First-principles data

r²SCAN predicts that a neutral Sn-on-Ag antisite in Au2AgIn2Sn (space group P-4m2) (24-atom cell) (remark: doubtful) has a density of states N(E) averaged over approximately EF ± 0.4 eV of 0.312 states/eV per atom.

HSE06 predicts that the (001) surface plane of Li2O (lithium oxide) (space group P42/mnm) (12.2 Å slab) has a computed Eg of 4.5 eV. In experiments on bulk Li2O (Fm-3m), the band gap is 8.0 eV (single crystal).